* AlAg2Cu2Ti (#38): LAK density of states within about 0.4 eV of the Fermi level 0.359 states/eV per atom
* Ba3Zn2P4 (C2/m), (010) surface, 4.3 Å film: DFT-PBEsol surface energy 0.7 J/m²